DFT-PBEsol predicts that MgGaAlSeSTe2 (P1) (+1% biaxial strain in the (010) plane) has a V/N of 28 Å^3/atom.
hybrid DFT (HSE06) predicts that Hf$_{2}$N$_{2}$Se (Immm, no. 71) has a V/N of 17 Å^3/atom.
r²SCAN+D3(BJ) gives As2OSeS (P1) (remark: doubtful: the cells may differ in a second way, such as a distortion that only some of them made, so their differences needn't come from the stated change) a V/N of 22 Å^3/atom.
DFT (r2SCAN) gives YNi$_{3}$Cu$_{2}$ (P6/mmm, no. 191) (+1.5% (0001) biaxial strain) a V/N of 14 Å^3/atom.
r²SCAN+rVV10 predicts that TaMn$_{3}$Ge$_{2}$C$_{2}$ (P3m1, no. 156) has a V/N of 12 Å^3/atom.
DFT-PBEsol predicts that Ca4CuZn (P4/mmm) has a V/N of 28 Å^3/atom.
MACE-MPA-0 (machine-learned potential) predicts that CsNaPdH$_{2}$ (I4mm, no. 107) (-0.75% (001) biaxial strain) has a V/N of 23 Å^3/atom.
AM05 gives TaNi (P4/nmm, no. 129) a V/N of 14 Å^3/atom.